Simulation summary

According to HSE06 hybrid DFT, a Rh-for-Ga substitution in alpha-gallium mononitride (charge -1, spin 3/2, about C3v symmetry, nucleus: Ga with 4 N at 1.90 to 1.96 Å, 3.2 Å from the atom with the most spin, mean of 3 alike) has a nuclear quadrupole coupling constant (NQCC) of gallium-69 of -11.2 MHz, a η of 0.15, a site spin magnetisation (Voronoi-cell integration) of 0.006 electrons and an atomic d spin population ρd (PAW sphere) of 0.004 electrons.
According to r²SCAN on HSE06 geometries, the Fe-S pair (Fe_Ga–S_O) in beta-gallium sesquioxide (charge +2, spin 5/2, on the O site with 3 Ga at a mean 1.91 Å and the Ga site with 6 O at a mean 2.00 Å, about C1 symmetry, nucleus: Ga with 4 O at 1.84 to 1.86 Å, 3.37 Å from the atom with the most spin) (remark: the sign means little, as η is near 1) has a nuclear quadrupole coupling constant (NQCC) of gallium-69 of -13.7 MHz.